Simulation summary

With ωB97X-D3(BJ), we obtain for the gas-phase silylation Ta((CH3)3CN)(N(CH3)2)3 + Si2H6 → Ta((CH3)3CN)(N(CH3)2)2(SiH3) + SiH3N(CH3)2 a Ta-Si distance (new bond in the first product) of 2.63 Å, a Ta-Si Mayer bond order (new bond in the first product) of 0.94, a Hirshfeld charge on the Ta in the first product of 0.56 e, a Si-N distance (new bond in the second product) of 1.72 Å, a Si-N Mayer bond order (new bond in the second product) of 1.11 and a Hirshfeld charge on the Si in the second product of 0.34 e.

Calculations on an isolated neutral Mg–Au atom pair (lowest electronic state found, unrestricted calculation) with scalar-relativistic ωB97M-V (remark: unlike r2SCAN's) yield a net number of unpaired spins (0.45 Å apart) of 1, a net number of unpaired spins (0.7 Å apart) of 1 and a net number of unpaired spins (1.1 Å apart) of 1.